First-principles data

compound & symmetry & case & method & result \\
\hline
Al$_{4}$PAs$_{3}$ & Cm, no. 8 & (010) facet, 9.9 Å thin film & r2SCAN meta-GGA & electron affinity χ 3.75 eV \\
MgCdZnO$_{3}$ & P3m1, no. 156 & neutral missing Zn atom (VZn), 24 atoms/cell & DFT (PBEsol) & net spin magnetisation per cell 2 Bohr magnetons; maximum site-projected spin moment 0.285 Bohr magnetons \\